Simulation summary

compound; symmetry; method; result
CaPd₄ZnGa₂; R3̄m; DFT (r2SCAN); "C_abs/V of a small sphere in water (400–700 nm) 31 μm²/μm³; C_abs/V of a small sphere in water (700–1350 nm) 4.5 μm²/μm³"
SrCuMg₃₀O₃₂; P4/mmm; r2SCAN+U; site-resolved magnetic moment (Cu) 0.71 μB
C14 Laves phase TmTc₂; -; DFT (r2SCAN); "Tm 5d contribution to N(EF) in states per eV per Tm atom 0.48; Tc 4d contribution to N(EF) in states per eV per Tc atom 1.28"
MnSiO₃; P2₁/c; r2SCAN+U; elastic stiffness C46 -6.3 GPa
K₃GdP₂S₈; P2₁; r2SCAN+rVV10; total magnetic moment per atom 0.50 μB per atom
LiAuF6; R-3; DFT (r2SCAN); "G-modulus 18.4 GPa; modulus of elasticity in tension 44.5 GPa; lateral contraction ratio ν 0.21; density 5.45 g/cm3; hydrostatic bulk modulus 24.5 GPa; universal anisotropy factor AU 1.1"
LaNiPtAl; R3m; DFT (r2SCAN); worst-axis ρ0λ 16.9 ×10⁻¹⁶ Ω m²
Sc₄Fe₇Ge₆; Im3̄m; DFT (r2SCAN); density of states at the Fermi level 0.60 per eV per atom
In₂NbCl₄F₂; C2/m; r2SCAN+rVV10; "conduction-band density-of-states effective mass 15 m₀; Nc at 300 K 1.5e+21 cm⁻³; separation between the lowest conduction band and the next one of the same spin 0.00 eV; mh* 2.9 m₀; hole density-of-states effective mass 4.7 m₀; valence band effective density of states Nv at 300 K 2.5e+20 cm⁻³"
Ni₆Ge₂As; P6̄2m; DFT (r2SCAN); volume per atom 12.0 Å³ per atom
CaBiFeO₅; P2₁/c; r2SCAN+U; "modulus of the bismuth nuclear quadrupole coupling e²Qq/h 225 MHz; frequency of the uppermost Bi NQR line 36.2 MHz; principal EFG component Vzz at the Fe site 5.39 ×10²¹ V/m²; EFG asymmetry (Fe) 0.46"
Sr2Pb2HoCu3O8; P4/mmm; r2SCAN+U; formation energy per atom -2.00 eV per atom